Q: What does r²SCAN give for a (001) slab of CrW (approximately 12 Å thick)?
A: The work function is 4.30 eV.